{"compound": "tetragonal TbNbO₄", "space_group": "I4₁/amd", "method": "r2SCAN meta-GGA", "remark": "4f moments left out", "magnetic moment [μ_B/atom]": 0.00}
{"compound": "trigonal FeIrCl₆", "space_group": "P3̄1c", "method": "r2SCAN+U+rVV10", "magnetic moment [μ_B/atom]": 0.00}